Within rev-vdW-DF2, the elementary step SiBr(CH3)2* + * → Si(CH3)2* + Br* on W(110) is found to have a length of the breaking Si-Br bond in the transition state of 2.98 Å, an imaginary frequency of the transition state (magnitude, rigid slab) of 76 cm-1, a net charge on the adsorbate at the saddle point (Bader partitioning) of -0.51 e and a zero-point energy contribution to the forward activation barrier of -0.01 eV.